| crystal | system | method | remark | result |
|---|---|---|---|---|
| non-crystalline InGaZnO4 with 6.9 surface OH per nm² | reaction O-H* + O-AlCl2* → (O)2AlCl* + HCl (later ligand exchange; following O-H* + AlCl3 → O-AlCl2* + HCl; the grafted Al is bonded to one O and one OH of the surface), 1.16 nm² supercell | HSE06-D3(BJ)//r2SCAN+rVV10 | not checked against measurements; may be largely strain; one patch of a glass that a learned potential made; other bonds change too | reaction energy (to the separated products) 1.81 eV |
| reaction Ru(cymene)(chd)* → Ru(cyclo[CH2CHCHCHCHCH])(cymene)* + H* on Ru(0001) precovered with 10.1 H per nm² | 1.59 nm² cell, chd: 1,3-cyclohexadiene, cymene: p-cymene | rev-vdW-DF2 | the search may have missed a lower arrangement of the layer | C-H distance in the transition state (breaking bond) 1.56 Å; magnitude of the transition state's imaginary frequency (rigid slab) 926 cm-1; net Bader charge on the adsorbate in the transition state 0.07 e; zero-point correction to the forward barrier -0.12 eV |
| amorphous indium gallium zinc oxide with an atomic ratio of In:Ga:Zn = 3:1:1 | O atom (bonded to 2 In, 1 Ga and 1 Zn; 3.39 Å from the defect) at interstitial H (charge -1; as H on metal; nearest metals Ga at 1.6 Å, Ga at 2.1 Å, Ga at 3.1 Å, In at 3.2 Å and In at 3.2 Å) | LAK on r2SCAN geometries | such values missed their lab check; a learned potential made the glass; usually not the lowest form at this charge | quadrupole coupling C_Q of ¹⁷O 1.85 MHz |
| an extra Mo atom in amorphous Zr2Al2O7 | mean over cells' lowest sites | DD-PBE0 on r2SCAN geometries | not checked against measurements; a learned potential made the glass; an electronic state is unsure | transition level above valence band (+2/0) 4.51 eV |